According to r²SCAN, the (010) surface of LiAlSe2 [Pna21] (16.5 Å film) has an electron affinity (EA) of 2.9 eV. According to GGA-PBEsol, the (11-20) surface of InGaO2 [R-3m] (4.5 Å film) has an electron affinity (EA) of 4.3 eV. At the HSE06 level, the (110) face of orthorhombic TlPbBr<sub>3</sub> (thallium lead bromide) [Cmcm] (12.4-Å-thick slab) shows an electron affinity (EA) of 3.2 eV. At the HISS level, the (111) surface of Cs2PoAt6 [Fm-3m] (13.8 Å film) shows an electron affinity (EA) of 4.2 eV. According to rVV10, a two-dimensional (2D) nanosheet of monoclinic Bi<sub>2</sub>Sb<sub>2</sub>S<sub>3</sub>Te<sub>3</sub> [P2/m] (2 ML) has an electron affinity (EA) of 5.1 eV. At the r²SCAN level, a (11-20) slab of SrAlSiH (approximately 8 Å thick) shows an electron affinity (EA) of 3.5 eV. According to SCAN+rVV10, the (11-20) face of hexagonal MgCN<sub>2</sub> [P6<sub>3</sub>/mmc] (6.5-Å-thick slab) has an electron affinity (EA) of 1.9 eV. According to HISS, the (010) face of monoclinic Li<sub>3</sub>SbNi<sub>2</sub>O<sub>6</sub> [C2/m] (8.9-Å-thick slab) has an electron affinity (EA) of 2.0 eV.